Calculated properties

Mg3NiO4 [R-3m, No. 166] by r²SCAN+U+rVV10 → calculated band gap 3.95 eV